Calculated properties

According to DFT-r2SCAN, a MnP-type ZrTe(101) slab has an E_vac − EF of 3.75 eV.

At the r2SCAN+U+rVV10 level, Cu2 O4 Tl1 (I4₁/a) shows a shear modulus G of 57 GPa and a Young's modulus of 154 GPa.

At the r2SCAN+rVV10 level, Ba3 Cu3 K1 P3 (R3m) shows a shear modulus G of 12 GPa and a Young's modulus of 31 GPa.

At the r2SCAN+rVV10 level, Cr1 Ga1 S3 (P31c) shows an E_f of -0.92 eV/atom.

At the r2SCAN+rVV10 level, BaLa2CdSe5 (I4/mcm) shows a mass density of 6.01 g/cm3, an E_hull (compound itself excluded from the hull) of 46 meV/atom and a cohesion energy of 4.80 eV/atom.

At the HSE06+D3 level, NaCu2AsS4 (I-42m) shows a calculated min. direct gap of 2.37 eV, a calculated electronic band gap Eg with SOC included of 2.32 eV, a mass density of 3.80 g/cm3 and an E_hull (compound itself excluded from the hull) of 24 meV/atom.

At the r2SCAN+rVV10 level, a MgCl₂·2H₂O(110) slab (C2/m) shows a surface energy γ of 0.22 J m⁻².

According to PBE0, Cs5 F3 O8 Sr2 Ta2 (R-3m) has a magnetic moment per atom of 0.00 Bohr magnetons per atom.

At the DFT-r2SCAN level, ordered InAs₀.₈P₀.₂ (Cm) shows a magnetic moment per atom of 0.00 Bohr magnetons per atom.

At the DFT-r2SCAN level, Na10TaGaP6 (P21) shows a shear modulus G of 19 GPa and a Young's modulus of 49 GPa.

According to DFT-PBEsol, As1 Sc1 (P6₃/mmc) has a mass density of 4.94 g/cm3, an E_hull (compound itself excluded from the hull) of 44 meV/atom and a density of states at the Fermi level of 0.16 per eV per atom.

At the DFT-r2SCAN level, Ni4 Sc2 Si4 Zr1 (Immm) shows a bulk modulus of 161 GPa.